We ran r²SCAN on a dilute Fe solute in Ta2CoSi2 (C2/m) and found that its solution energy of Fe on the Co site is -0.29 eV, its ΔH_sol(Fe on Co site) at saturation is 0.16 eV and its volume change per Fe atom substituting for Co is 0.6 Å3.